Simulation summary

With a mean-field microkinetic model on RPBE//rev-vdW-DF2 (worse than guessing on published processes), we obtain for thermal atomic layer deposition of Ru on Ru(101̄5) from Ru(tmm)(CO)₃ and HCOOH, with the metal precursor dosed first (doses: 10 Pa for 2 s then 100 Pa for 10 s, with 5 s purges, tmm: trimethylenemethane) (remark: this model missed its lab check; every site acts as a step edge in the model; the precursor already loosens a ligand as it lands; the model has no sink for the precursor's carbon, so any that stays limits growth; no growth of Ru, with solid C favoured; that may be false, as this functional puts deposition too far uphill) a net Ru GPC at 100 °C of 0.00 atoms/nm², a net Ru GPC at 200 °C of 0.00 atoms/nm² and a net Ru GPC at 300 °C of 0.00 atoms/nm².